DFT results

1. triclinic Ag9AuSn4 (space group P1), well-separated dopants: r2SCAN+SOC electronic density of states near the Fermi level (within about 0.4 eV) 0.297 states/eV per atom
2. orthorhombic SmAgPb (space group Cmc21): GGA-PBEsol a 4.881 angstrom, b 8.448 angstrom, unit-cell parameter c 7.400 angstrom, theoretical density 10.13 g/cm³, mean distance to the closest neighbouring atom 2.977 angstrom, avg. distance from Ag to its 10 NNs 3.207 angstrom
3. orthorhombic Mg2AgGaS4 (space group Fmm2): r²SCAN mean atomic volume 22.0 Å3/atom
4. tetragonal Sc2NiAl4Si2 (space group I4/mmm), (101) surface plane, slab thickness = 7.8 Å: HSE computed E_gap 0.00 eV
5. tetragonal Si5CGe4 (space group I-4), neutral Si_Ge defect, 40-atom supercell, referenced to the pure elements: DFT-LDA (remark: doubtful: it includes the strain energy of another functional's geometry) defect formation enthalpy ΔH_f -0.04 eV
6. hexagonal SrCuBi (space group P63/mmc), (11-20) surface plane, slab thickness = 9.2 Å: HSE12 computed E_gap 1.13 eV
7. AuAg3 (space group I4/mmm), neutral N interstitial, 32-atom cell: HSE (remark: doubtful) electronic density of states near the Fermi level (within about 0.4 eV) 0.268 states/eV per atom
8. orthorhombic CdHg2S2Se (space group Cmc21): r2SCAN+SOC computed E_gap 0.25 eV
9. cubic RuCoCuAl (space group F-43m), (110) surface plane, slab thickness = 8.2 Å: HSE (remark: doubtful) work function φ 4.39 eV
10. trigonal Fe3Co5 (space group P3m1), (11-20) surface plane, slab thickness = 3.7 Å: HSE (remark: doubtful: it includes the strain energy of another functional's geometry) surface energy γ 1.29 J/m2
11. PbTi2O5 (space group Pmmn): r²SCAN formation energy per atom -2.81 eV per atom
12. Mn (space group Fm-3m), Fe substituting for Mn, 1 in 27: r²SCAN a 3.468 angstrom, average nearest-neighbor distance at the 12-coordinate dopant site 2.442 angstrom, atomic volume change ΔΩ/Ω_0 -0.195 %